DFT results

Q: What does DFT (r2SCAN) give for Al substituting for Ga at a c-type threading screw dislocation (TSD) in hexagonal Ga1 N1 [P63mc, #186] (Burgers vector [0001], line along [0001], lowest core structure found, one defect per 10.4 Å of line)?
A: The distance from Al to its nearest atom (at the core, charge 0) is 1.86 Å, the Löwdin charge of Al (at the core, charge 0) is 1.10 e, the distance of its best site from the core's centre (charge 0) is 4.0 Å and the excess Voronoi volume of its best site in the clean core (charge 0) is -3.5 %.

Q: What does DFT (r2SCAN) give for Al_Si at the 30° Shockley partial in cubic Si [Fd-3m, #227] (Burgers vector 1/6⟨112⟩, line along ⟨110⟩, glide plane (111), core structure: glide set, with its core atoms paired along the line, one defect per 15.4 Å of line)?
A: The distance from Al to its nearest atom (at the core, charge -1) is 2.4 Å, the Löwdin charge of Al (at the core, charge -1) is 0.05 e, the distance of its best site from the core's centre (charge -1) is 3.3 Å and the excess Voronoi volume of its best site in the clean core (charge -1) is 5.3 %.

Task: estimate the DFT (r2SCAN) result for an extra Al atom in hydrogenated amorphous silicon nitride (SiN:H) with 20% H (charge 0, mean over cells' lowest sites) (remark: this method missed its lab check; the glass is a bond-switching model; an electronic state is unsure; charge or spin leaves the guest in some cells; the guest binds to a flaw of the glass in some cells).
Answer: distance from Al to its nearest atom 1.76 Å